{"compound": "Ag2As2S3Se3", "space_group": "Cm", "method": "GGA-PBE", "remark": "doubtful: the gap is so narrow that the bands may be inverted", "m_e* [mₑ]": 0.17}
{"compound": "monoclinic Zn2SnGeN4", "space_group": "Pc", "method": "GLLB-SC", "m_e* [mₑ]": 0.14}
{"compound": "rhombohedral ScGaIn2O6", "space_group": "R3", "method": "LDA", "m_e* [mₑ]": 0.30}
{"compound": "orthorhombic Ti2N2S", "space_group": "Cmc21", "method": "PBEsol+U", "m_e* [mₑ]": 0.89}
{"compound": "Sr3CaHf2Sn2O12", "space_group": "P-4", "method": "GGA-PBEsol", "m_e* [mₑ]": 0.38}
{"compound": "monoclinic mercury selenogallate", "space_group": "C2", "method": "GGA-PBE", "m_e* [mₑ]": 0.12}
{"compound": "monoclinic Ga3InN4", "space_group": "Cm", "method": "GGA-PBEsol", "m_e* [mₑ]": 0.12}
{"compound": "orthorhombic ScTaN2O", "space_group": "Cmmm", "method": "r²SCAN+rVV10", "m_e* [mₑ]": 0.43}
{"compound": "orthorhombic FeTeS", "space_group": "Pmn21", "method": "PBEsol+U", "m_e* [mₑ]": 0.88}
{"compound": "rhombohedral Na2VBiO6", "space_group": "R3", "method": "AM05", "m_e* [mₑ]": 0.57}
{"compound": "trigonal lithium gallium disulfide", "space_group": "P-3m1", "method": "GGA-PBEsol", "m_e* [mₑ]": 0.38}
{"compound": "tetragonal CdInGaSe4", "space_group": "I-4", "method": "GGA-PBE", "m_e* [mₑ]": 0.12}